Q: What does r²SCAN with HSE06 band edges give for the Co_i defect in c-boron nitride (optimal growth conditions for doping, Co at 0 eV on a chemical-potential scale where the pure element is 0) (remark: a lower state may be missing; an unsure finite-size correction; not checked against measurements)?
A: The E_form at the VBM (q = +3) is 7.75 eV and the E_form at the VBM (q = +2) is 8.19 eV.

Task: estimate the r²SCAN with HSE06 band edges result for the Mg_i defect in silicon (Si) (optimal growth conditions for doping, Mg at -0.31 eV on a chemical-potential scale where the pure element is 0) (remark: a lower state may be missing; not checked against measurements).
Answer: E_form at the VBM (q = +2) 1.06 eV and E_form (E_F at midgap) 2.20 eV

Q: What does r²SCAN with HSE06 band edges give for Ru on C's site in 4H-SiC in P63mc (on the 2a site with 4 Si neighbours at a mean 1.89 Å, in the growth that favours it most, with chemical potentials relative to the elements of -0.84 eV for Ru and -0.11 eV for C) (remark: not converged with the cell's size; an unsure finite-size correction; not checked against measurements)?
A: The E_form at the VBM (q = +4) is 4.91 eV and the E_form at the VBM (q = +3) is 4.24 eV.

Task: estimate the r²SCAN with HSE06 band edges result for Sc on Ca's site in CaF2 in Fm-3m (in the growth that favours it most, with chemical potentials relative to the elements of 0 eV for Sc and -1.35 eV for Ca) (remark: not checked against measurements).
Answer: E_form at the VBM (q = +1) -6.81 eV, E_form at the VBM (q = 0) 0.79 eV, E_form at the VBM (q = -1) 10.18 eV, E_form at the VBM (q = -2) 19.18 eV and E_form (E_F at midgap) -2.09 eV

Q: What does r²SCAN with HSE06 band edges give for the Pt_Al defect in monoclinic Al7GaN8 in Cm, no. 8 (chemically ordered alloy, host site 2a with 4-fold N coordination, d_avg = 1.90 Å, in the growth limit that most favors the defect, μ_Pt = -1.36 eV and μ_Al = -2.23 eV vs. the elements) (remark: an unsure finite-size correction; not checked against measurements)?
A: The E_form at the VBM (q = +3) is 4.44 eV and the E_form at the VBM (q = -3) is 17.80 eV.

Task: estimate the HSE result for the P_O defect in tetragonal zirconia (μ_i = μ_i(pure element) for every species) (remark: not checked against measurements).
Answer: E_form at the VBM (q = +1) 4.34 eV and E_form at the VBM (q = -1) 11.87 eV

Q: What does r²SCAN with HSE06 band edges + a polaron self-interaction correction give for the K_Si defect in beta-silicon nitride (best-case growth conditions for incorporation, μ_K = -0.47 eV and μ_Si = -1.6 eV with the elemental standard states as zero) (remark: not converged with the cell's size; not checked against measurements)?
A: The E_form at the VBM (q = -2) is 11.94 eV and the E_form (E_F at midgap) is 6.17 eV.

Q: What does r²SCAN with HSE06 band edges give for the As_O defect in t-hafnium oxide (best-case growth conditions for incorporation, μ_As = -0.22 eV and μ_O = -4.59 eV with the elemental standard states as zero) (remark: an unsure finite-size correction; not checked against measurements)?
A: The E_form at the VBM (q = +7) is -17.99 eV.